Calculated properties

Si$_3$N$_4$/Al$_{0.25}$Ga$_{0.75}$N system (polar Al$_{0.25}$Ga$_{0.75}$N orientations), N atom (bonded to 3 Si at 1.66 to 1.76 Å; 5.3 Å from the defect's centre; 5.4 Å into the amorphous Si3N4 from the interface at the metal face (0001) of Al0.25Ga0.75N) at an N vacancy (charge 0; spin moment 1 μB; 3.7 Å into the amorphous Si3N4 from the interface at the N face (000-1) of Al0.25Ga0.75N) in a stack by r2SCAN ΔSCF on HSE06 geometries (remark: atoms' shifts narrowly missed their lab check; one small model of the interface; the mean of any spin-split line; the carrier is trapped on other atoms nearby; includes this model's interface dipole) -> ΔBE(N 1s) vs. the interior average of defect-free Al$_{0.25}$Ga$_{0.75}$N 0.53 eV
adsorbate-free cubic-phase TaN(100) with structural distortion, N atom (bonded to 2 C and Hf, and to Ta of the surface; one of 3 alike) of intact adsorbed HfCp(NMe2)3, coverage 0.65 per nm² by RPBE ΔSCF on r2SCAN+rVV10 geometries (remark: not checked against measurements; the thin slab distorts; the surface is metastable, as it has a lower form; the slab is probably too thin, so it may be 0.4 eV off; a bond of the surface opens) -> core-level N 1s binding-energy shift (relative to N bonded to 2 C and Hf in gaseous HfCp(NMe2)3, a mean over 3 such atoms, after adding the adsorbate-free surface's work function) -0.66 eV
Ir(111), with a quarter layer of O in fcc hollows (2×2), N atom (bonded to 2 C and Zr; N-C 1.45 Å, N-Zr 2.11 Å) of intact adsorbed ZrCp(NMe2)3, coverage 0.98 per nm² by PBEsol ΔSCF on r2SCAN+rVV10 geometries (remark: not checked against measurements; the hole is probably overscreened in this small cell; a charge-transfer final state, so the main line may lie higher) -> core-level N 1s binding-energy shift (relative to N bonded to 2 C and Zr in gaseous ZrCp(NMe2)3, a mean over 3 such atoms, after adding the adsorbate-free surface's work function) 0.22 eV
clean Si-Co-Si trilayer-terminated CoSi$_2$(111), N atom (in C8H24N4Ta; bonded to 2 C and Ta, and to Si of the surface) of reacted Ta(NMe2)5 (split into C8H24N4Ta (on Co and Si) and C2H6N (on Si)), coverage 0.91 per nm² by RPBE ΔSCF on r2SCAN+rVV10 geometries (remark: not checked against measurements; other products may be lower) -> core-level N 1s binding-energy shift (relative to N bonded to 2 C and Ta in gaseous Ta(NMe2)5, a mean over 5 such atoms, after adding the adsorbate-free surface's work function) 1.00 eV
silanol-terminated SiO$_2$ (α-cristobalite, (101) face) with 4.9 single ≡Si–OH sites per nm², N atom (in Cl3H2NW; bonded to 2 H and W) of the adsorbed product of the step O-WCl4* + NH3 → O-WCl3(NH2)* + HCl (earlier: WCl5 binds at O-H and loses Cl as HCl), coverage 0.61 per nm² by r2SCAN ΔSCF on r2SCAN+rVV10 geometries (remark: not checked against measurements; the product may have lower forms) -> ΔBE(N 1s) vs. gas-phase NH$_3$ (reference N bonded to 3 H) -1.14 eV, initial-state term of ΔE$_B$(N 1s) relative to N attached to 3 H in NH$_3$ gas 1.56 eV, N 1s final-state shift (screening part only) vs. N bonded to 3 H in NH$_3$(g) -2.70 eV
amorphous HfO$_2$ bearing 6.7 fluorine atoms per square nanometer, N atom (bonded to 2 C and Si, and to Hf of the surface; one of 2 alike) of intact adsorbed SiMe2(NMe2)2, coverage 0.84 per nm² by r2SCAN ΔSCF on r2SCAN+rVV10 geometries (remark: not checked against measurements; one small patch, and a learned potential made the glass; the surface is metastable, as it has a lower form) -> N 1s XPS chemical shift vs. N bonded to 2 C and one Si in gas-phase BDMADMS 1.58 eV, N 1s core-level shift in the initial-state approximation, referenced to N bonded to 2 C and Si in gaseous Me2Si(NMe2)2 2.84 eV, N 1s ΔE$_B$, final-state part (ref. N bonded to 2 C and 1 Si in SiMe2(NMe2)2 gas) -1.26 eV
clean (100) surface of silicon with p(2×2) ordering of buckled dimers, N atom (in C4H12NSi; bonded to 2 C and Si, and to Si of the surface) of reacted SiH2(NEt2)2 (split into C4H12NSi (on Si) and C4H10N (on Si)), coverage 0.42 per nm² by r2SCAN ΔSCF on r2SCAN+rVV10 geometries (remark: not checked against measurements; other products may be lower) -> ΔE$_B$(N 1s) vs. N bonded to 2 C and Si in gas-phase SiH2(NEt2)2 1.58 eV, initial-state part of the N 1s shift (relative to N bonded to 2 C and Si in gaseous SiH2(NEt2)2) 3.67 eV, final-state (screening) part of the N 1s shift (relative to N bonded to 2 C and Si in gaseous SiH2(NEt2)2) -2.09 eV
Si$_{0.5}$Ge$_{0.5}$(100)-(2×1) slab whose dimer atoms each carry one H, N atom (in C6H18N3Ti; bonded to 2 C and Ti; one of 3 alike) of the adsorbed product of the step Si-H* + Ti(NMe2)4 → Si-Ti(NMe2)3* + HNMe2, coverage 0.82 per nm² by PBEsol ΔSCF on r2SCAN+rVV10 geometries (remark: not checked against measurements; one random arrangement of the alloy; the product may have lower forms) -> N 1s CLS vs. N bonded to 2 C and Ti in gaseous tetrakis(dimethylamido)titanium(IV) 0.04 eV
Si$_3$N$_4$/GaN system (polar GaN orientations), N atom (bonded to 3 Ga at 1.81 to 1.88 Å; 3.0 Å from the defect's centre; 1.0 Å into the GaN from the interface at the N face (000-1) of GaN) at an N vacancy (charge +1; 3.3 Å into the GaN from the interface at the N face (000-1) of GaN) in a stack by PBEsol ΔSCF on HSE06 geometries (remark: atoms' shifts narrowly missed their lab check; one small model of the interface) -> ΔBE (N 1s, same atom, with defect minus without) 0.67 eV, N 1s initial-state shift referenced to the same atom without the defect 0.81 eV, final-state component of the N 1s CLS vs. the same atom in the defect-free cell -0.14 eV
Al2O3 on Al0.25Ga0.75N(0001), N atom (bonded to 2 Al at 1.92 to 1.99 Å and 2 Ga at 1.94 to 1.96 Å; 3.2 Å from the defect's centre; 0.8 Å into the Al0.25Ga0.75N from the interface at the N face (000-1) of Al0.25Ga0.75N) at an N dangling bond (backed by three Ga) with O in place of the N (charge 0; 1.2 Å into the Al0.25Ga0.75N from the interface at the N face (000-1) of Al0.25Ga0.75N) in a stack by PBEsol ΔSCF on HSE06 geometries (remark: atoms' shifts narrowly missed their lab check; one small model of the interface; the glass has partly ordered) -> ΔBE(N 1s) vs. the interior average of defect-free Al$_{0.25}$Ga$_{0.75}$N 0.05 eV, nitrogen 1s chemical shift excluding final-state screening, referred to the average photoemission line inside the Al$_{0.25}$Ga$_{0.75}$N without the defect -0.08 eV, N 1s core-level shift due to final-state screening, measured from the interior average of the Al$_{0.25}$Ga$_{0.75}$N with the defect absent 0.13 eV
clean anatase TiO$_2$(101) surface, N atom (bonded to 2 C and Si, and to Ti of the surface) of intact adsorbed SiMe3(NMe2), coverage 0.86 per nm² by r2SCAN ΔSCF on r2SCAN+rVV10 geometries (remark: not checked against measurements) -> N 1s binding energy shift vs. N bound to 2 C and Si in gas-phase DMATMS 0.55 eV, initial-state contribution to the N 1s core-level shift relative to N bonded to 2 C and Si in gas-phase SiMe3(NMe2) 2.14 eV, core-hole screening contribution to the N 1s BE shift with respect to N bonded to 2 C and one Si in the free Me3SiNMe2 molecule -1.59 eV
clean NiSi(010) slab (Miller indices referred to the Pnma cell with b shortest), N atom (bonded to 2 C and Ta) of intact adsorbed Ta(NtBu)(NEt2)3, coverage 0.44 per nm² by PBEsol ΔSCF on r2SCAN+rVV10 geometries (remark: not checked against measurements; the thin slab distorts; the surface is metastable, as it has a lower form) -> core-level N 1s binding-energy shift (relative to N bonded to 2 C and Ta in gaseous Ta(NtBu)(NEt2)3, after adding the adsorbate-free surface's work function) 0.49 eV
(0001)-oriented β-Si$_3$N$_4$ with surface concentrations of 6.0 × 10¹⁴ NH$_2$/cm² and 6.0 × 10¹⁴ NH/cm², N atom (in a molecule with no bond to the surface; bonded to C and Mo; one of 2 alike) of intact adsorbed Mo(NtBu)2(NMe2)2, coverage 0.67 per nm² by PBEsol ΔSCF on r2SCAN+rVV10 geometries (remark: not checked against measurements) -> core-level N 1s binding-energy shift (relative to N bonded to C and Mo in gaseous Mo(NtBu)2(NMe2)2) -0.59 eV
Si(001) with an overlayer of Si$_3$N$_4$, N atom (bonded to 3 Si at 1.74 to 1.78 Å; 4.3 Å from the defect's centre; 4.5 Å into the amorphous Si3N4 from the interface) at an N vacancy (charge +1; 1.6 Å into the amorphous Si3N4 from the interface) in a stack by HSE06 ΔSCF (remark: atoms' shifts narrowly missed their lab check; one small model of the interface) -> ΔBE (N 1s, same atom, with defect minus without) 0.26 eV